amorphous oxide with a metal composition of In:Ga:Zn = 3:1:1, O atom (bonded to 2 In and 2 Ga; to 2 In and 1 Ga without the defect; 3.44 Å from the defect) at an O vacancy holding one H (charge -1; as H on metal; the missing O was bonded to 2 In and 1 Zn; nearest metals Ga at 1.1 Å, Zn at 1.8 Å, Zn at 2.0 Å, In at 3.3 Å and Zn at 3.4 Å)
functional: r²SCAN
remark: such values missed their lab check; a learned potential made the glass; it may ionize in a larger cell; metals trap two of the electrons, and in HSE06 such forms are almost never as stable as charge +1
nuclear quadrupole coupling constant C_Q of ¹⁷O: 2.43 MHz
η_Q: 0.86

SiHCl2 adsorbed on Cu(111)
functional: r2SCAN+rVV10//rev-vdW-DF2
remark: the same calculation in rev-vdW-DF2 missed its lab check
formation energy relative to HCl(g), SiH₄(g) and H₂(g): -2.58 eV

anatase cell of 8 TiO₂ units in which scandium replaces 4 of the titanium atoms and 2 oxygen atoms are missing, lowest arrangement found, stress-free, space group C2/m
functional: r2SCAN+rVV10
remark: not checked against measurements; the anatase cell is partly reconstructed
avg. bond distance for Sc: 2.112 Å
d_min of Sc bonds: 2.044 Å
effective coordination number (ECN) of scandium: 5.9
maximum displacement of scandium atoms from their ideal sites: 1.00 Å
avg. bond distance for Ti: 1.841 Å
d_min of Ti bonds: 1.794 Å

Si₂H₆ on an amorphous SiO₂ surface with an Si-CH₃ density of 4.1 nm⁻², coverage 0.69 per nm², intact
functional: r2SCAN+rVV10
remark: one small patch, and a learned potential made the glass; some Bader basins are ill defined
Q_Bader(adsorbate), net: 0.02 e

In-doped wurtzite AlN with In on 8.33% of cation sites, (0001) film at 0% biaxial strain, one quasi-random Al44In4N48 cell, single domain
functional: r²SCAN
remark: not checked against measurements
piezoelectric coefficient e33: 1.40 C m⁻²
piezoelectric coefficient e31: -0.57 C m⁻²
piezoelectric coefficient e15: -0.32 C m⁻²
e31,f: -0.97 C m⁻²

amorphous In-Ga-Zn oxide (In:Ga:Zn = 1:1:2), O atom (neighbours Ga at 1.87 Å (which has 4 O), Zn at 1.96 Å (4 O), Zn at 1.99 Å (4 O), Zn at 2.12 Å (4 O); 3.94 Å from the defect) at an O vacancy (charge +2; the missing O was bonded to 2 In and 2 Zn; nearest metals In at 2.0 Å, Zn at 2.4 Å, In at 2.5 Å, Zn at 3.2 Å and Zn at 3.3 Å)
functional: r²SCAN
remark: not checked against measurements; a learned potential made the glass; includes a lasting rearrangement of the glass; without the cell's charged background, about 0.2 eV higher per unit of positive charge; with the core hole its sign may differ
initial-state contribution to the O 1s binding energy shift from the average over O atoms in the defect-free film: 0.88 eV
defect-induced initial-state shift in the O 1s binding energy of the same atom: 0.95 eV

V_Al–O_N defect pair at the 180° domain wall on the (10-10) plane of wurtzite AlN, the zigzag inversion boundary IDB*, charge -2, defect at (0.333, 0.667, 0) and (0.333, 0.667, -0.5) of the non-polar parent's cell, one defect per 93 Å² of wall, wall moving held flat
functional: PBEsol on r2SCAN+rVV10 geometries
remark: not checked against measurements; the defect partly reverses its neighbours; uncorrected for its images' field, which can attract the wall
barrier to the wall stepping through the defect in the more favorable direction: 1.660 eV
barrier to the wall stepping through the defect in the less favorable direction: 2.075 eV
overall DW propagation barrier across the defect site (easier direction): 3.146 eV
overall migration barrier of the domain wall past the defect in the harder direction: 3.983 eV

zinc-blende SiC, Cuᵢ, charge +1, no free-carrier scattering
functional: HSE06 (partly with r2SCAN force constants) + T-matrix and Boltzmann transport
remark: the same calculation in r2SCAN missed its lab check on dopants that give free carriers; the defect's scattering is probably a little low; may not be converged in the phonon mesh
defect concentration for a 10% reduction in lattice thermal conductivity at 300 K: 2.3e+18 cm⁻³
defect concentration for a 50% reduction in lattice thermal conductivity at 300 K: 6.1e+19 cm⁻³

reaction cyclo[CH2CH2CH2CHCHCH]* → chd* + H* on Si-terminated C54-TiSi2(111), chd: 1,3-cyclohexadiene
functional: rev-vdW-DF2
carbon-hydrogen distance in the activated complex (bond being broken): 1.77 Å
transition-state imaginary-mode wavenumber with immobile slab atoms, sign dropped: 624 cm^-1
net Bader charge of the adsorbate at the transition state: -0.66 e
ZPE difference between transition state and initial state: -0.19 eV

surface dissociation step H₂(ad) → 2 H(ad) on iridium(111) with a pre-existing fluorine coverage of 7.8 atoms per nm², 1.03 nm² cell
functional: r2SCAN+rVV10//rev-vdW-DF2
remark: the same calculation in rev-vdW-DF2 missed its lab check on clean surfaces' barriers
reverse barrier height, E_b,rev, from products at infinite separation on the surface: 0.24 eV
saddle-point energy with respect to the gaseous reactant: -0.90 eV

ZrO₂ (polar orthorhombic, Pca2_1) co-doped with Ga on 6.25% and Sc on 6.25% of cation sites, with charge-compensating vacancies on 3.12% of the O sublattice, stress-free, one quasi-random Zr28Ga2Sc2O62 cell
functional: r²SCAN
remark: the polar phase is strongly distorted; linear only in small fields
average clamped static dielectric constant: 35.2
static relative permittivity ε_r along the long axis a at constant strain: 21.0
ε_b at fixed strain (static): 32.0
ε_cc(0) at fixed strain, c being the polar axis: 52.5

thermal ALD of Rh on Rh(111) from [RhCl(PF3)2]2, then HCHO, doses: 10 Pa for 2 s then 100 Pa for 10 s, with 5 s purges
functional: a mean-field microkinetic model on r2SCAN+rVV10//rev-vdW-DF2 (worse than guessing on published processes)
remark: this model missed its lab check; the slab's lower magnetic state isn't used; no growth of Rh; that may be false, as this functional puts deposition too far uphill; not yet steady
net Rh deposition per ALD cycle at 100 °C: 0.015 atoms/nm²

gaseous Ir(OMe)2⁺, singlet, cation of: dimethoxoiridium
functional: ωB97X-D3(BJ)
Hirshfeld charge on Ir: 0.46 e
Hirshfeld charge per OMe ligand: 0.27 e

gaseous Ru(CO)4(N2), name: tetracarbonyl(dinitrogen)ruthenium
functional: PBE0-D3(BJ)//ωB97X-D3(BJ)
remark: not checked against measurements
IP_vert: 8.41 eV
adiabatic IE: 7.45 eV
adiabatic electron affinity (optimised anion fragmented but still loosely held together): 1.63 eV
vertical detachment energy (VDE) of the anion as a loosely bound fragment complex: 2.93 eV

InP (space group F-43m) doped with 3.1×10²⁰ cm⁻³ Cd occupying 1.56% of the In sublattice, periodic array of neutral dopants, at the undoped r2SCAN+rVV10 lattice, no spin-orbit coupling
functional: LAK on r2SCAN geometries
remark: the same calculation in HSE06 missed its lab check
computed doped-minus-undoped band gap difference using the host-like band edges: -0.029 eV

elementary step BH₂N(C(CH₃)(NCH₃))(CH₃)* → BH₂* + Me-amd* on the (10-11) surface of ruthenium, Me-amd: N,N'-dimethylacetamidinate
functional: rev-vdW-DF2
boron-nitrogen distance in the activated complex (bond being broken): 2.35 Å
transition-state imaginary-mode wavenumber with immobile slab atoms, sign dropped: 253 cm^-1
net Bader charge of the adsorbate at the transition state: -0.77 e
ZPE difference between transition state and initial state: -0.10 eV